DFT results

the reaction intermediate for In–N bond cleavage by HF₂⁻ in the InN cluster model InCl₂(H₂O)-NHIn(OH)₂(H₂O) in aqueous solution (3 further explicit waters, etchant at 1 mol/L, a path on which the metal first binds the new group; at this point: with the bond whole and a new group other than water on the metal) was studied in ωB97M-V/SMD//B3LYP-D4, where its In(central)–N(leaving) Wiberg index equals 0.40, its charge of the central In in Knizia's intrinsic atomic orbital scheme equals 1.32 e, its IAO charge q(N) of the leaving atom equals -1.00 e and its bond order (Wiberg) of the new In–F linkage equals 0.34.